Simulation summary

| Compound | Space group | Case | Functional | DOS near E_F (about ±0.4 eV) [states/eV per atom] |
|---|---|---|---|---|
| MoSiC2 | P-4m2 | - | PBEsol | 0.651 |
| Rh5PtB6 | R32 | neutral B interstitial (B_{i}), 24-atom host supercell | PBE | 0.297 |